First-principles data

SrCa₂SbN [P4/mmm], p-type carriers / r²SCAN+SOC (remark: The undoped crystal's own electrons and holes change the coefficient by 10 μV/K or more up to 10¹⁸ per cm³ at 600 K and up to 10¹⁹ at 900 K, and the second set's often at heavier doping and lower temperature too. Those values hang on the gap, and on giving electrons and holes the same relaxation time. r2SCAN usually makes a gap too narrow. HSE06 gives these bands a gap of 0.87 eV) / highest power factor over relaxation time (300 K): 3.5 ×10¹⁰ W/(m K² s) / highest power factor over relaxation time (600 K): 13 ×10¹⁰ W/(m K² s) / highest power factor over relaxation time (900 K): 28 ×10¹⁰ W/(m K² s)
gallium nitride / DFT (r2SCAN) / electronic permittivity: 5.42 / ionic permittivity: 4.47 / refractive index: 2.33 / birefringence: 0.035 / reflectance below the gap: 0.159 / electronic polarisability: 3.24 Å³ per formula unit; vs measured: electronic permittivity = 5.35 (wurtzite, high-frequency), refractive index = 2.4 (wurtzite, at 555 nm, 300 K)